transition-state theory on r²SCAN+rVV10 predicts that the reaction [C4H7O2]* + HfCl4 → Cl* + [C4H7O2]HfCl3 at a full inhibitor layer of butanoic acid (bound by nPrCOOH + OH* → C4H7O2* + H2O; 3.4 per nm²) on amorphous SiO2 with 4.1 OH per nm² (1.45 nm² cell, gas at 10 Pa) (remark: not checked against measurements; one patch of a glass that a learned potential made; the separated products may be too high; the slab has a lower form; with estimated vibrations) has an Arrhenius activation energy for product desorption into the gas phase at 250 °C of 1.69 eV, a log10 of the product desorption prefactor in s⁻¹ (250 °C) of 20.0 and a lg(k$_{des}$/s⁻¹) for gaseous product desorption, T = 250 °C of 3.8.

transition-state theory on r²SCAN+rVV10 predicts that the reaction O-H* + SiMe3(NMe2) → O-SiMe3* + HNMe2 (SiMe3(NMe2) = (dimethylamino)trimethylsilane) on a-HfO$_2$ slab with 6.7 surface OH per nm² (1.19 nm² cell, gas at 10 Pa) (remark: not checked against measurements; one patch of a glass that a learned potential made; other bonds change too) has an Arrhenius activation energy for product desorption into the gas phase at 250 °C of 0.59 eV, a log10 of the product desorption prefactor in s⁻¹ (250 °C) of 16.7 and a lg(k$_{des}$/s⁻¹) for gaseous product desorption, T = 250 °C of 11.0.